Calculated properties

Compound & Symmetry & System & Method & Remark & Result \\
\hline
reaction Ta(N(CH3)2)5(NH)* → Ta(HN(CH3)2)(N(CH3)2)4N* on N-terminated ε-TaN(10-11) & - & - & r2SCAN+rVV10//rev-vdW-DF2 & the same calculation in rev-vdW-DF2 missed its lab check; only an estimate, as no saddle converged & activation energy (Ea) relative to the adsorbed reactant state 1.33 eV \\
macedonite (PbTiO₃) & - & point defect Ca_Pb, atoms exchanged with reservoirs of the pure elements & rev-vdW-DF2 with HSE06 band edges & not checked against measurements & defect formation energy at mid-gap -4.18 eV; thermodynamically stable charge state at EF = E_VBM + Eg/2 0.00 e \\
Zn on the Ti site at the (131) twin boundary in C54 TiSi₂ & - & Γ = 1/0.73 atoms/nm², orthorhombic axes labelled so that a < b < c & DFT-PBEsol & not checked against measurements & Rice-Wang embrittlement energy per solute atom, signed negative for embrittlers and positive for cohesion enhancers, solute not redistributed after cleavage -0.53 eV \\
low quartz (SiO₂) & - & point defect Irᵢ, charge +2, spin 1/2, about C1 symmetry, nucleus: O with 2 Si at 1.68 to 1.70 Å and 1 Ir at 2.19 Å, 2.19 Å from the atom with the most spin & PBEsol on HSE06 geometries & - & ¹⁷O A_iso -2.64 MHz; axial component of the ¹⁷O hyperfine tensor, (A∥ − A_iso)/2 -1.01 MHz; nuclear quadrupole coupling constant of ¹⁷O 6.39 MHz; integrated spin magnetization in the atom's Voronoi volume 0.005 electrons \\
the aqueous reaction NH2OH + SiH(OH)(SiH3)2 → SiH(OH)(ONH2)(SiH3) + SiH4 & - & undissociated molecules at 1 mol/L in pure water, no explicit solvent & ωB97M-V/C-PCM//B3LYP-D4 & checked against only a few measurements & ΔG of reaction (25 °C) -102.8 kJ/mol \\
zircon (ZrSiO₄) & - & P_Si–Va_O complex, charge 0, spin 1/2, about Cs symmetry, nucleus: Zr with 7 O at 2.15 to 2.29 Å, with the most spin & DD-PBE0 on HSE06 geometries & not checked against measurements & quadrupole interaction constant eQV_zz/h for zirconium-91 14.8 MHz \\
amorphous In-Ga-Zn-O (In:Ga:Zn = 2:3:1) & - & O atom (neighbours Zn at 1.98 Å (which has 5 O), In at 2.14 Å (6 O), In at 2.22 Å (4 O), In at 2.35 Å (6 O); 3.53 Å from the defect) at an O vacancy (charge 0; the missing O was bonded to 1 In, 1 Ga and 1 Zn; nearest metals In at 1.8 Å, Ga at 2.0 Å, Zn at 2.2 Å, In at 3.3 Å and In at 3.5 Å), broadened by 1 eV, energy scale aligned to the experimental peak of ZnO & LAK with a full core hole on r2SCAN geometries & such values missed their lab check; a learned potential made the glass; includes a lasting rearrangement of the glass & oxygen K-edge photoabsorption onset (defined by σ reaching 0.25 Mb) 531.56 eV; absorption-weighted mean photon energy ⟨E⟩ at the O K edge from 528 to 548 eV 538.27 eV; energy of the 1st of 2 peaks in the oxygen K-edge X-ray absorption spectrum 534.2 eV; energy of the 2nd of 2 peaks in the O K-edge XANES 538.7 eV \\
cluster of 6 tungsten atoms on the otherwise adsorbate-free (110) face of rutile TiO₂ & - & most stable three-dimensional or standing geometry & r2SCAN+rVV10 & depends on the slab's thickness & shortest intracluster W–W distance 2.40 angstrom; d_min(O_surf) 2.05 angstrom; net atomic charge summed over the cluster, Bader method 3.06 e; ms of the cluster (Hirshfeld, net) 0.9 μ_B; cluster adhesion energy referenced to the unrelaxed gas-phase cluster in its supported shape (positive means bound) 12.53 eV \\
RuSi & Pm-3m & Mo migration by the vacancy mechanism, on Si's site, paired with a vacancy of Si, rich limits set by the pure elements or spontaneous vacancies, ignoring other compounds & DFT-r2SCAN & this method missed its lab check; an upper bound; diffusion in real samples may be far faster & Ru-rich activation energy for diffusion via equilibrium vacancies 3.08 eV; Si-rich activation energy for diffusion via equilibrium vacancies 3.36 eV \\
Mo & Im-3m & cleavage through a sheet of La on Mo sites in the (100) plane, 2.52 La per nm² or 1 per 4 primitive cells of the plane, neutral cell, cut between atomic planes 1.58 Å apart & RPBE on rescaled r2SCAN geometries & not checked against measurements; may be of another magnetic state & change in work of separation per La solute atom vs. the undoped crystal, without surface relaxation -3.42 eV; rigid-block cohesive strength estimated at the separation of maximum traction in r2SCAN 28.1 GPa; estimated change in peak cohesive stress (σ_max − σ_max,pure)/σ_max,pure at the r2SCAN peak-traction opening -24.3 % \\
α-Al2O3 & R-3c & Mo on Al's site, charge +2, spin 1/2, about C1 symmetry, nucleus: Mo with 6 O at 1.81 to 2.02 Å, part of the defect and with the most spin & DD-PBE0 on HSE06 geometries & not checked against measurements & eQV_zz/h for ⁹⁵Mo -7.06 MHz \\
bare monoclinic HfO2(-111) & - & surface O atom (bonded to W of the adsorbate; 2.7 Å above the adsorbate-free surface's top heavy atom) beside the adsorbed product of the step WF5* → WF4* + F* (earlier: WF6 dissociates at its bond to F), coverage 0.76 per nm² & r2SCAN ΔSCF on r2SCAN+rVV10 geometries & its lab check passed, but had no case like this; the product may have lower forms & ΔBE_initial(O 1s) vs. substrate peak 0.99 eV \\
O-site N in amorphous Ga-Zn mixed oxide ([Ga]:[Zn] = 5:1) & - & relative to half a molecule each of N₂ and O₂, electron chemical potential at the CBM, O site originally bonded to Ga at 1.84, 1.88 and 1.90 Å & DFT-r2SCAN & a learned potential made the glass; not checked against measurements, and a related check on crystals missed; a single hole may be bound too weakly; one site in one model & E_f (q = 0) 4.39 eV \\
antiferrodistortive SrTiO₃ & - & point defect Hg_Ti, M_tot = 0 μ_B at q = 0, M_tot = 1 μ_B at q = -1, metastable state at q = 0 & DD-r2SCAN + one-dimensional multiphonon theory with HSE06 coupling & one charge is never the lowest (negative U); depends on the cell's size; may include a distortion of the host itself; other routes probably dominate; such values missed their lab check badly, and real capture can be far faster & direct multiphonon-emission cross section for valence-band hole capture at 300 K, q = -1 6.8e-15 cm² \\
ordered Mg₀.₅Zn₀.₅O & Pmc2₁ & point defect Pt_Zn, chemically ordered alloy & DFT-HSE06 & - & q_max (stable charge states) 2 e \\
Na-substituted wurtzite Zn₀.₆₇Mg₀.₃₃O, 8.33% on cation sites, with 4.17% of O sites vacant to compensate & - & zero stress, single Zn₂₈Mg₁₆Na₄O₄₆ SQS, homogeneous polarization switching via the nonpolar h-BN-like phase & r2SCAN+rVV10 & not checked against measurements & energy barrier to polarisation reversal, ΔEb 46.3 meV per formula unit; end-point energy difference of the switching path (final minus initial) at fixed dopant arrangement 12.7 meV per formula unit; half of the polarisation reversal 2P_s along the c-axis 72.8 μC/cm2 \\
fluorinated wurtzite ZnO(0001), with 5.6 bridging F per nm² & - & surface F atom (bonded to Si of the adsorbate; 0.7 Å above the adsorbate-free surface's top heavy atom) beside reacted SiMe3Cl (split into C3H9FSi (with F from the slab, with no bond to the surface) and Cl (on Zn)), adsorption density 0.92 nm⁻² & PBEsol ΔSCF on r2SCAN+rVV10 geometries & its lab check passed, but had no case like this; the slab has an unscreened polarization field; the slab's own field lowers the top's lines by roughly 0.2 eV against the substrate's; other products may be lower & binding energy Eb of the fluorine 1s level with respect to the vacuum level of the surface without adsorbates (calibrated to one measured line) 691.88 eV \\
amorphous gallium-zinc oxide (1:1 Ga:Zn) & - & Ga atom (bonded to 4 O; 2.22 Å from the defect) at an O vacancy (charge +2; the missing O was bonded to 3 Ga; nearest metals Ga at 1.8 Å, Ga at 2.2 Å, Ga at 2.5 Å, Zn at 2.9 Å and Zn at 3.8 Å) & HSE06 on r2SCAN geometries & such values missed their lab check; a learned potential made the glass; includes a lasting rearrangement of the glass & ⁷¹Ga C_Q 32.0 MHz \\
4H-SiC & - & S_C–Va_C complex, first defect on the hexagonal (h) and second on the cubic (k) C site, net magnetic moment 1 μB when the charge is +3 and 0 μB when it is +2 & DFT-HSE06 & the pair isn't bound at some charges; such values missed their lab check & Franck–Condon shift dFC in charge state +3, from the geometry of charge state +2 0.57 eV; Huang–Rhys factor for lattice relaxation after the charge-state change +2 → +3, evaluated in charge state +3 12; effective vibrational energy ħΩ of the charge +3 state along the +3/+2 configuration coordinate 42 meV; Franck–Condon shift dFC in charge state +2, from the geometry of charge state +3 0.58 eV; Huang–Rhys factor for lattice relaxation after the charge-state change +3 → +2, evaluated in charge state +2 12; effective vibrational energy ħΩ of the charge +2 state along the +3/+2 configuration coordinate 44 meV \\
monoclinic ZrO₂ & P2₁/c & Ti_Zr–Y_Zr complex, charge 0, spin 1/2, about C1 symmetry, nucleus: Zr with 7 O at 2.01 to 2.35 Å, 2.19 Å from the atom with the most spin & PBEsol on HSE06 geometries & a lower, rearranged state exists; the isotropic part is numerically unsure by about 3 MHz; the isotropic part lacks core polarization & ⁹¹Zr isotropic hyperfine coupling constant 8.22 MHz \\
the gas-phase oxidative addition Rh(Me-amd)(CO) + HF → RhH(Me-amd)F(CO) & - & Me-amd: N,N'-dimethylacetamidinate & r2SCAN-D4//ωB97X-D3(BJ) & the same calculation in ωB97M-V missed its lab check on activation energies & activation enthalpy at 298 K relative to the separated reactants on the singlet surface -27.3 kJ/mol \\
bilayer of GaSe-type Ga2SeTe (Te-Ga-Ga-Se from the bottom) on SnSe2 in AbC BccB stacking & - & stacking order: bottom → top, anions: uppercase, in-plane lattices: strained to match & rev-vdW-DF2 & not checked against measurements; rough, as the gap is nearly or fully closed & valence band maximum with respect to the top-surface vacuum level -5.431 eV; CBM energy referenced to the top-surface vacuum level -5.462 eV \\
IrSi & Pnma & I interstitial migration, resting state I_Si plus kicked-out Si, rate-limiting saddle of three-dimensional migration, CN = 4 Ir + 4 Si, off-lattice host Ir and Si & DFT-r2SCAN & - & I Bader charge 0.29 e; V_Bader(I) 19.4 Å3 \\
an O vacancy near the interface of amorphous ZrO2 on amorphous Al2O3 & - & 5.4 Å into the amorphous ZrO2 from interface 1, total charge 0, reaction: the O vacancy + H2 → 2 H on its cations & r2SCAN+rVV10 & one path at one site in one model; the H2 is bound to the site; not checked against measurements & ΔEFS vs. neutral site + H₂(g) -1.67 eV \\
bare TiN(100) & - & reaction NH3 → NH2* + H* (dissociative adsorption), 1.16 nm² cell & transition-state theory on rev-vdW-DF2//r2SCAN+rVV10 & r2SCAN+rVV10 missed its lab check on barriers; its electronic state is in doubt & log₁₀ of the rate of crossing the barrier from the gas, per free site, in s⁻¹, at p = 1 Torr and T = 200 °C 0.8; log₁₀ of the rate of crossing the barrier from the gas, per free site, in s⁻¹, at p = 1 Torr and T = 300 °C 1.1; log₁₀ of the rate of crossing the barrier from the gas, per free site, in s⁻¹, at p = 1 Torr and T = 400 °C 1.3; base-10 logarithm of the rate constant (s⁻¹) at 100 °C, with the adsorbed state as the initial state -0.3; base-10 logarithm of the rate constant (s⁻¹) at 200 °C, with the adsorbed state as the initial state 2.3; base-10 logarithm of the rate constant (s⁻¹) at 300 °C, with the adsorbed state as the initial state 4.0 \\
Zn hopping along the Rh/TiN coincidence interface (Rh(111) ∥ TiN(111), Ti-terminated) & - & coincidence-site match of 16:13 surface cells, θ = 13.9°, TiN strain -0.4%, -0.4% & DFT-r2SCAN & this method missed its lab check; an idealized interface; metastable, as the host can rebuild around the defect & segregation energy referenced to the solute's lowest-energy site in bulk Rh (negative values favor segregation) -0.15 eV \\
the reaction CH3CH2I* → CH3CHI* + H* on Ru(0001) precovered with 9.8 CO per nm² & - & 1.02 nm² cell & harmonic transition-state theory on RPBE//rev-vdW-DF2 & an adsorbed state may be short-lived; further bonds break past the saddle & log10(k_rev/s⁻¹) at 300 °C, per site at unit coverages 10.5 \\
wurtzite GaN & - & point defect Mo_Ga, charge +2, spin 1/2, about Cs symmetry, nucleus: Ga with 4 N at 1.93 to 2.03 Å, 3.26 Å from the atom with the most spin, mean of 2 alike & DD-PBE0 on HSE06 geometries & - & e²qQ/h for ⁶⁹Ga 25.9 MHz; integrated spin magnetization in the atom's Voronoi volume 0.010 electrons \\
C & Fd-3m & Re on C's site, charge 0, spin 1/2, about D2d symmetry, nucleus: C with 4 C at 1.52 to 1.55 Å, 3.93 Å from the atom with the most spin, mean of 4 alike & r2SCAN on HSE06 geometries & - & integrated spin magnetization in the atom's Voronoi volume 0.005 electrons \\
hfac (hexafluoroacetylacetonate) H-loss step Rh(hfac)(CO)₂* → Rh(CF₃C(O)CC(CF₃)O)(CO)₂* + H* on Rh(111) precovered with 11.4 Al per nm² & - & 1.57 nm² cell, hfac: hexafluoroacetylacetonate & RPBE//rev-vdW-DF2 & the surface itself rearranges; it may split as it lands; the layer has a lower arrangement that the search missed; the layer rearranges into a higher form than its reference, and a lower one may exist; the search may have missed a lower arrangement of the layer & activation energy (Ea) relative to the adsorbed reactant state 2.45 eV \\
rhombohedral LaAlO3 & R-3c & Cr on Al's site, net spin 2 μB at charge +1 and 3 μB at charge 0 & r2SCAN + one-dimensional multiphonon theory with HSE06 coupling & the carrier changes its orbital on the way; from an extrapolated curve; depends on where the coupling is taken; such values missed their lab check badly, and real capture can be far faster & direct multiphonon-emission cross section for valence-band hole capture at 300 K, q = 0 6.5e-16 cm² \\
gaseous MgPh2⁺ & - & doublet, cation of: diphenylmagnesium & ωB97X-D3(BJ) & - & shortest distance from the central magnesium atom to a ligand carbon atom 2.030 angstrom; longest Mg–C distance from the central atom to a ligand 2.476 angstrom; angle between two Mg–C bonds 156 degrees \\